First-principles data

crystal & symmetry & case & method & substitution energy [eV] \\
\hline
Nb$_{2}$C & #164 & Pb-on-Nb substitution (Pb$_{\mathrm{Nb}}$), 1 out of 18 & PBEsol & 3.63 \\